Within r²SCAN+SOC, the trigonal Zr$_{3}$Hf$_{2}$N$_{4}$(10-10) surface (space group No. 164) (film thickness 8.3 Å) is found to have a vacuum work function of 3.59 eV.
Within r²SCAN, a neutral O vacancy (next to 2 Ta) in K3TiTa2O9 (space group P-3m1) (30-atom cell, from the pure elements) (remark: doubtful) is found to have an E$_{f}$ of 0.28 eV.
Within HSE06, orthorhombic NbTaTi$_{4}$P$_{2}$ (space group No. 38) is found to have an average volume per atom of 15.3 Å3/atom.
RbTlIn2ICl3 (space group #6) was studied in HSE06 (remark: doubtful: the cell and its end members may not have kept one structure), where its mixing energy relative to RbTlIn$_{2}$I$_{4}$ and RbTlIn$_{2}$Cl$_{4}$ in the P2/m structure equals 13.44 meV atom⁻¹.